Simulation summary

- gaseous Ta(NtBu)F2⁻, singlet, anion of: (tert-butylimido)difluorotantalum: ωB97X-D3(BJ) zero-point energy 3.526 eV
- gas-phase electron-impact dissociative ionization CH2ClBr + e⁻ → Cl⁺ + CH2Br + 2e⁻: ωB97M-V//ωB97X-D3(BJ) thermochemical threshold energy at 0 K 16.39 eV
- monoclinic gallium sesquioxide, Cr substitutional on Ga (CrGa), charge +1, spin 1, on the Ga site with 6 O at a mean 2.00 Å, about Cs symmetry, nucleus: Cr with 6 O at 1.85 to 2.02 Å, part of the defect and with the most spin: HSE06 (remark: transition-metal guests' couplings missed their lab check; the orbital term is left out, and may be large) principal ⁵³Cr hyperfine value (smallest in size) 9.90 MHz, principal ⁵³Cr hyperfine value (middle in size) 33.7 MHz, principal ⁵³Cr hyperfine value (largest in size) 42.5 MHz, core-polarization part of the isotropic ⁵³Cr hyperfine coupling 58.3 MHz
- bixbyite In2O3 [Ia-3], interstitial N, charge +1, spin 1, about C1 symmetry, nucleus: In with 5 O at 2.07 to 2.22 Å and 1 N at 2.42 Å, 2.42 Å from the atom with the most spin: HSE06 quadrupole coupling eQVzz/h of ¹¹⁵In 138 MHz, field-gradient asymmetry η 0.68, net spin on the atom (in its Voronoi cell) 0.019 electrons, net s spin on the atom (in its PAW sphere) 0.002 electrons, net p spin on the atom (in its PAW sphere) 0.007 electrons, net d spin on the atom (in its PAW sphere) 0.010 electrons